1. La2PbSnO6 (R-3): PBE+U directionally averaged hole effective mass (harmonic mean) 1.886 m_0, Voigt–Reuss–Hill shear modulus 40.13 GPa, E_Hill 104.0 GPa, elastic tensor component C11 181.3 GPa, elastic tensor component C12 90.21 GPa
2. YAlGa2N4 (I-4), +0.8% uniaxial strain parallel to [001]: r²SCAN directionally averaged hole effective mass (harmonic mean) 1.774 m_0, elastic strain energy 0.200 meV per atom, stress along the uniaxial loading direction (positive for tension) 0.683 GPa
3. ordered CdSe0.2Te0.8 (R3m): PBEsol directionally averaged hole effective mass (harmonic mean) 0.123 m_0
4. CsO (Immm), +2% uniaxial strain parallel to [001]: WC directionally averaged hole effective mass (harmonic mean) 1.536 m_0
5. TiSiO4 (C2): PBE (remark: doubtful) directionally averaged hole effective mass (harmonic mean) 1.652 m_0
6. HfGeO4 (P-4m2): r²SCAN (remark: doubtful) directionally averaged hole effective mass (harmonic mean) 1.629 m_0
7. Zn2Te3O8 (C2/c), +1% isotropic strain within the (001) plane: LAK (remark: doubtful) directionally averaged hole effective mass (harmonic mean) 4.238 m_0
8. Si (C2/m): optB88-vdW (remark: doubtful: the gap is so narrow that the bands may be inverted) directionally averaged hole effective mass (harmonic mean) 0.252 m_0 [experimental value: Si (phase not stated): hole mass = 0.16 m_e (lowest hole mass)]
9. ScIn3O6 (R3), keeping the In3GaO6 lattice: LDA (remark: doubtful) directionally averaged hole effective mass (harmonic mean) 1.799 m_0
10. AgLi3H8N4 (I-4): revTPSS (remark: doubtful) directionally averaged hole effective mass (harmonic mean) 2.529 m_0
11. LiBaLaTeO6 (F-43m), external pressure of 16 GPa: PBE (remark: doubtful) directionally averaged hole effective mass (harmonic mean) 1.180 m_0
12. Rb2SBr3I3 (R3m), +1.5% shear strain between [0001] and [1-100]: LDA directionally averaged hole effective mass (harmonic mean) 0.721 m_0, elastic strain energy 0.130 meV per atom, shear stress 0.117 GPa
13. ordered BaZr0.5Ti0.5O3 (P4mm), biaxially strained by +2% in the (001) plane, cell otherwise fixed: PBE (remark: doubtful) directionally averaged hole effective mass (harmonic mean) 1.257 m_0
14. Hf3SSe5 (R3), -1% isotropic strain within the (0001) plane: LDA directionally averaged hole effective mass (harmonic mean) 0.242 m_0
15. rutile HfO2 (P42/mnm), +2% uniaxial strain along [110]: PBEsol directionally averaged hole effective mass (harmonic mean) 2.041 m_0, elastic strain energy 5.828 meV per atom, stress along the uniaxial loading direction (positive for tension) 7.784 GPa
16. SrGa2O4 (Cc): mBJ directionally averaged hole effective mass (harmonic mean) 2.027 m_0
17. ZrSiC2 (P6_3mc): PBEsol directionally averaged hole effective mass (harmonic mean) 0.686 m_0
18. CaCd2ZnO4 (Pm): PBE directionally averaged hole effective mass (harmonic mean) 0.507 m_0
19. SiO2 (Ima2): PBEsol (remark: doubtful) directionally averaged hole effective mass (harmonic mean) 4.342 m_0
20. ordered GeSe0.375Te0.625 (Cm): LDA directionally averaged hole effective mass (harmonic mean) 0.300 m_0
21. Au2PbS3 (Cc), +1% uniaxial strain parallel to [010]: optB86b-vdW directionally averaged hole effective mass (harmonic mean) 0.383 m_0
22. TlAlH4 (I4/mcm), biaxially strained by +4.5% in the (001) plane, cell otherwise fixed: PBE directionally averaged hole effective mass (harmonic mean) 0.427 m_0, elastic strain energy 10.22 meV per atom, average in-plane stress (tensile positive) 2.864 GPa
23. KSrZrNbO6 (P4/nmm), +2.25% isotropic strain within the (001) plane: r²SCAN (remark: doubtful) directionally averaged hole effective mass (harmonic mean) 1.664 m_0
24. ordered In0.5Ga0.5BN2 (Pm): PBEsol directionally averaged hole effective mass (harmonic mean) 0.445 m_0
25. ordered Ge1.5Si1.5N4 (C2): PBEsol (remark: doubtful) directionally averaged hole effective mass (harmonic mean) 1.351 m_0
26. WMoO6, sheet, +1.5% uniaxial strain along a shortest lattice vector: PBEsol+U directionally averaged hole effective mass (harmonic mean) 1.191 m_0
27. Ga5PAs4 (I-4m2): AM05 directionally averaged hole effective mass (harmonic mean) 0.113 m_0
28. ordered Mg0.25Zn0.75O (Pm), sheared by +4.5% between the [100] and [001] axes: LDA directionally averaged hole effective mass (harmonic mean) 0.611 m_0, elastic strain energy 2.823 meV per atom, shear stress 1.740 GPa
29. As2Te3 (C2/m), +1.6% uniaxial strain along [100]: PBE+D3(BJ) (remark: doubtful: the gap is so narrow that the bands may be inverted) directionally averaged hole effective mass (harmonic mean) 0.123 m_0 [experimental value: unstrained As2Te3 (C2/m): hole mass = 0.5 m_e]
30. HfSiC2 (P63mc): PBEsol directionally averaged hole effective mass (harmonic mean) 0.382 m_0
31. alpha-GaAsO4 (P3121), -1.5% biaxial strain in the (11-20) plane: LDA (remark: doubtful) directionally averaged hole effective mass (harmonic mean) 6.801 m_0
32. Sr2CP2Cl2 (C2/m), biaxially strained by -3% in the (001) plane, cell otherwise fixed: LDA directionally averaged hole effective mass (harmonic mean) 0.650 m_0, elastic strain energy 12.59 meV per atom, average in-plane stress (tensile positive) -2.837 GPa